Compound  Symmetry  Functional  Remark  Magnetic moment per atom [μB/atom]
LiRbSe  P4/nmm, #129  DFT (r2SCAN)  -  0.0
LaFe4Al8  P1  DFT (r2SCAN)  the magnetic order is undecided  0.0
MnBr2  P-3m1  r2SCAN+U+rVV10  -  0.0
Zr4ThBa2N8  I4mm, #107  DFT (r2SCAN)  -  0.0